First-principles data

crystal  system  method  remark  result
amorphous SiO2 functionalized with Si-CH3 at 4.1 groups per nm²  etch step (*O)3Si(CH3) + HF(g) + NH3(g) → (*O)3SiF + CH4(g) + NH3(g) (HF replacing CH3, with NH3 as the proton's relay), initial coordination shell of the reacting Si: 3 O at 1.61, 1.64 and 1.66 Å plus 1 C at 1.84 Å, scissile bond 1.84 Å, supercell area 1.45 nm²  RPBE//r2SCAN+rVV10  r2SCAN+rVV10 missed its lab check on barriers; a higher saddle may lie on the way; may include the release of crowding strain; one patch of a glass that a learned potential made; one site of one small amorphous model; the saddle covers only a later part of the step  intrinsic activation barrier (referenced to the adsorbed reactants) 1.91 eV; TS energy relative to isolated reactants 1.30 eV
silicon (100)-(2×1) with a single fluorine on each dimer atom  etch step (*Si)2(*SiF)SiF + HF(g) → (*Si)(*SiF)SiF2 + *SiH (HF breaking the Si-Si back bond), 1.18 nm² supercell  ωB97M-V//r2SCAN+rVV10 with a CCSD(T) cluster correction  r2SCAN+rVV10 missed its lab check on barriers  ΔE‡ relative to the adsorbed state 1.85 eV; transition state energy with respect to the separated reactants 1.48 eV; energy barrier for the back reaction 2.21 eV